Calculated properties

* Ba2Au3 (R-3m), (10-11) surface, 12.2 Å film: r2SCAN+SOC density of states within about 0.2 eV of the Fermi level 0.604 states/eV per atom
* Mg3Rh2Zn4 (C2/m), (0 0 1) surface plane, film thickness 7.7 Å: PBEsol density of states within about 0.2 eV of the Fermi level 0.390 states/eV per atom
* AuAg4In (C2/m), (1 0 0) surface plane, film thickness 17.3 Å: HSE06 density of states within about 0.2 eV of the Fermi level 0.255 states/eV per atom
* Fe4Co3PtNi2 (Amm2), (0 1 0) surface plane, film thickness 3.6 Å: HISS density of states within about 0.2 eV of the Fermi level 0.145 states/eV per atom, spin polarisation near the Fermi level 43.57 %, largest spin moment on one atom 3.370 μB
* InAl8 (I4/mmm), (0 0 1) surface plane, film thickness 6.0 Å: LDA (remark: doubtful) density of states within about 0.2 eV of the Fermi level 0.561 states/eV per atom
* VRh3Ga2 (P4/mmm): vdW-DF3-opt2 density of states within about 0.2 eV of the Fermi level 0.509 states/eV per atom
* TiIrGe (P-6m2): r2SCAN density of states within about 0.2 eV of the Fermi level 0.656 states/eV per atom, mean Fermi velocity 4.304 10⁵ m/s
* TiAl5 (C2/m): r2SCAN density of states within about 0.2 eV of the Fermi level 0.633 states/eV per atom
* Ti3Ag (P4/nmm), (100) surface, 7.2 Å film: HSE06 (remark: doubtful: the cells may differ in a second way, such as a distortion that only some of them made, so their differences needn't come from the stated change) density of states within about 0.2 eV of the Fermi level 0.535 states/eV per atom
* TiRh5Zn2 (I4/mmm), (1 0 0) surface plane, film thickness 9.8 Å: PBEsol density of states within about 0.2 eV of the Fermi level 0.790 states/eV per atom
* CrAl4 (I4/m): LDA density of states within about 0.2 eV of the Fermi level 0.561 states/eV per atom, spin polarisation near the Fermi level -6.80 %, largest spin moment on one atom 0.310 μB
* Pd3Au4Cu (C2/m): vdW-DF3-opt1 density of states within about 0.2 eV of the Fermi level 0.411 states/eV per atom
* NbWS3Se (Pm), 2D slab, 2-layer stack: HISS density of states within about 0.2 eV of the Fermi level 0.297 states/eV per atom
* Hf4RuRh3 (I4/mmm), (100) surface, 6.8 Å film: HISS density of states within about 0.2 eV of the Fermi level 0.611 states/eV per atom
* ZrW4Mo5 (P4/mmm), (101) surface, 9.3 Å film: HSE06 density of states within about 0.2 eV of the Fermi level 0.684 states/eV per atom
* Mg4AgGa5 (P4/mmm), (1 1 0) surface plane, film thickness 8.4 Å: r2SCAN+SOC density of states within about 0.2 eV of the Fermi level 0.368 states/eV per atom